First-principles data

compound	space group	system	theory	m$_{e}$* [m_0]
monoclinic cadmium zinc oxide CdZn$_{5}$O$_{6}$	Cm, monoclinic	-	DFT (PBE)	0.10
CdZn3S2Se2	P3m1	-2.4% biaxial strain in the (0001) plane	DFT (PBE)	0.11